Computed values

| crystal | system | method | shortest O–Mo bond length between adsorbate and surface [angstrom] | O-C bond length of the adsorbed species [angstrom] | C-H bond length of the adsorbed species [angstrom] |
|---|---|---|---|---|---|
| HCOO on Mo(321) precovered with 1.2 ethylbenzene molecules per nm² | 1.67 nm² cell, PhEt: ethylbenzene | rev-vdW-DF2 | 2.11 | 1.27 | 1.10 |